Within PET-OMat-S+D3(BJ) (machine-learned potential), ZnCsSb [P-6m2] is found to have a formation energy of -0.32 eV per atom.

Ca3MgO4 [P-43m] was studied in DFT (PBEsol), where its formation energy equals -2.73 eV per atom.

Within PET-OMat-S (machine-learned potential), Cd2Zn6S5Se3 [P3m1] is found to have a formation energy of -0.72 eV per atom.

Within DFT (PBEsol), A15 W3Si [Pm-3n] is found to have a formation energy of -0.11 eV per atom.

Within OFR2, AuAg2Y2Ca [I4mm] is found to have a formation energy of -0.49 eV per atom.

Within WC, Sc3RbK2S6 [Cm] (remark: doubtful: it includes the strain energy of another functional's geometry) is found to have a formation energy of -1.90 eV per atom.

Within DFT (PBEsol), PdV5 [P4/mmm] is found to have a formation energy of -0.10 eV per atom.

Within HSE06 hybrid DFT, CoVGe [F-43m] is found to have a formation energy of -0.29 eV per atom.